First-principles data

Compound, Space group, Theory, V/N [Å³ per atom]
chromium nitride (Cr6N), "P-31m, trigonal", HSE, 10.4